Simulation summary

orthorhombic Sn<sub>3</sub>Ag<sub>2</sub>Au in Fmm2, uniaxial [100] strain of -3% by MS2 -> density of states within about 0.2 eV of the Fermi level 0.332 states/eV per atom, energy relative to the unstrained cell 6.406 meV/atom, uniaxial stress, positive in tension -3.361 GPa
monoclinic Ni<sub>4</sub>GeSi<sub>3</sub> in Pm, uniaxial [001] strain of -0.75% by MACE-MPA-0 (machine-learned potential) -> volume 12 Å³ per atom